Calculated properties

r2SCAN+rVV10 gives TlGaF6 (space group R-3, No. 148) a ρ_calc of 6.29 g/cm^3, a ΔE vs. competing phases of 26 meV per atom and an atomisation energy per atom of 3.82 eV atom⁻¹. r2SCAN+rVV10 gives ZnAl2S4 (space group I-4, No. 82) a ρ_calc of 2.86 g/cm^3, a ΔE vs. competing phases of 21 meV per atom and an atomisation energy per atom of 4.27 eV atom⁻¹. When ZnAl2S4 (wurtzite, P63mc) is measured, the density is 2.63 g/cm³ (prepared at 1100 C, pycnometry).